First-principles data

LuAu2In (space group Fm-3m), -3% biaxial strain in the (001) plane
functional: r²SCAN
density: 14.16 g/cm³
mean distance to the nearest neighbour: 2.968 Å
shortest distance from Au to its first shell of neighbours: 2.968 Å
longest distance from Au to its first shell of neighbours: 2.968 Å
strain normal to the (001) plane: 5.087 %

InTaC$_2$ (space group P6$_3$mc)
functional: PBEsol
density: 8.700 g/cm³
mean distance to the nearest neighbour: 2.053 Å
lattice constant a: 3.532 Å
lattice constant c: 11.30 Å
mean distance from the Ta site to its 4 nearest neighbours: 2.075 Å

Ge2VBiS5 (space group P3m1)
functional: rVV10
density: 4.799 g/cm³
mean distance to the nearest neighbour: 2.638 Å
lattice constant a: 3.847 Å
lattice constant c: 15.27 Å
mean distance from the Bi site to its 6 nearest neighbours: 2.872 Å

cubic BaSnO$_3$ (space group Pm$\bar{3}$m)
functional: PBEsol
density: 7.153 g/cm³
mean distance to the nearest neighbour: 2.237 Å
lattice constant a: 4.133 Å
mean distance from the Ba site to its 12 nearest neighbours: 2.922 Å
expt.: density 7.24 g/cm³, a = 4.116 Å (cubic)

Mg$_2$ZrSnO$_6$ (space group Fm$\bar{3}$m)
functional: r²SCAN
density: 4.488 g/cm³
mean distance to the nearest neighbour: 2.173 Å
lattice constant a: 8.066 Å
mean distance from the Mg site to its 12 nearest neighbours: 2.852 Å

D022 TaAl$_3$
functional: PBEsol
density: 6.971 g/cm³
mean distance to the nearest neighbour: 2.709 Å
lattice constant a: 3.831 Å
lattice constant c: 8.502 Å
mean distance from the Al site to its 12 nearest neighbours: 2.810 Å
expt.: density 7.02 g/cm³ (given as specific gravity), a = 5.433 Å (D0_22, enlarged cell, a is sqrt2 times conventional)

LaTaO$_4$ (space group P2/c)
functional: r²SCAN
density: 7.691 g/cm³
mean distance to the nearest neighbour: 2.007 Å
lattice constant a: 5.321 Å
lattice constant b: 5.718 Å
lattice constant c: 5.484 Å
β of the conventional cell: 96.62 °

BaCaNI (space group Pmm2)
functional: PBEsol
density: 4.071 g/cm³
mean distance to the nearest neighbour: 2.576 Å
lattice constant a: 3.958 Å
lattice constant b: 4.203 Å
lattice constant c: 7.805 Å
mean distance from the N site to its 4 nearest neighbours: 2.423 Å

SnPI (space group P3m1)
functional: PBE+D3(BJ)
density: 5.477 g/cm³
mean distance to the nearest neighbour: 2.781 Å
lattice constant a: 3.964 Å
lattice constant c: 6.163 Å
mean distance from the Sn site to its 3 nearest neighbours: 2.569 Å

ReSeTe (space group P$\bar{6}$m2)
functional: PBE+D3(BJ)
density: 10.03 g/cm³
mean distance to the nearest neighbour: 2.612 Å
lattice constant a: 3.405 Å
lattice constant c: 12.95 Å
mean distance from the Re site to its 6 nearest neighbours: 2.612 Å

InGa3S4 (space group P3m1)
functional: PBE+D3(BJ)
density: 4.161 g/cm³
mean distance to the nearest neighbour: 2.393 Å
lattice constant a: 3.658 Å
lattice constant c: 15.58 Å
mean distance from the S site to its 3 nearest neighbours: 2.393 Å

Hf3SnS8 (space group P-4m2)
functional: PBE
density: 5.964 g/cm³
mean distance to the nearest neighbour: 2.519 Å
lattice constant a: 4.374 Å
lattice constant c: 13.25 Å
mean distance from the Sn site to its 4 nearest neighbours: 2.570 Å